Computed values

Crystal	System	Method	Si-As Wiberg bond order (bond to the leaving group)	Intrinsic atomic orbital charge on the central Si [e]	Intrinsic atomic orbital charge on the leaving As [e]	Si-F Wiberg bond order (forming bond)
first transition state in the aqueous cleavage of the Si-As bond of SiF3-AsH2 (a cluster model of arsenic-doped silicon) by HF	3 further explicit waters, etchant at 1 mol/L, associative path; at this point: Si-F forms and H transfer	ωB97M-V/SMD//B3LYP-D4	0.98	1.72	-0.03	0.14